Calculated properties

h-MgO (P63/mmc) was studied in HSE06@PBE, where its computed smallest direct gap equals 4.866 eV. In experiments on MgO (rock-salt, Fm-3m), the band gap is 7.8 eV (approximate).

Within GGA-PBEsol, titanium(IV) oxide (TiO2) (P3221) (biaxially strained by -0.75% in the (0001) plane) is found to have a computed smallest direct gap of 3.483 eV. Measurements on unstrained TiO2 (anatase, I41/amd) find a smallest direct gap of 3.5 eV.

Within GGA-PBEsol, Y3Sc2BN6 (P3m1) (remark: doubtful: the gap is so narrow that the bands may be crossed or inverted) is found to have a computed smallest direct gap of 0.914 eV.

Within HSE06 hybrid DFT, CaZnO2 (P3m1) is found to have a computed smallest direct gap of 2.989 eV.

Within HSE06@PBE, hafnium(IV) oxide (HfO2) (P42/nmc) ((001) biaxial strain, ε∥ = +2%, ε⊥ = 0) is found to have a computed smallest direct gap of 6.309 eV. As measured, unstrained HfO2 (phase not stated) has a smallest direct gap of 5.9 eV.

YAlN2 (P-6m2) was studied in GW (G0W0@PBE), where its computed smallest direct gap equals 1.387 eV.

La3AlO6 (P3m1) was studied in PBE0@PBE, where its computed smallest direct gap equals 5.028 eV.

Within HSE06@PBE, thallium thiogallate (TlGaS2) (I4/mcm) is found to have a computed smallest direct gap of 1.248 eV. In experiments on TlGaS2 (monoclinic, C2/c), the smallest direct gap is 2.62 eV (single crystal, low temperature, exciton peak plus estimated exciton binding energy, exciton absorption).

Within GGA-PBE, Sr2BiTaO6 (Pmm2) (on the lattice of Ca2BiTaO6) is found to have a computed smallest direct gap of 2.007 eV.

Within revPBE, a sheet of PtTe2 is found to have a computed smallest direct gap of 1.154 eV.

Ag2BiGaO4 (P-3m1) was studied in mBJ, where its computed smallest direct gap equals 2.554 eV.

Cd3F2Br2Cl2 (Fmmm) (+0.5% strain applied along the [001] axis) was studied in GGA-PBE, where its computed smallest direct gap equals 2.157 eV.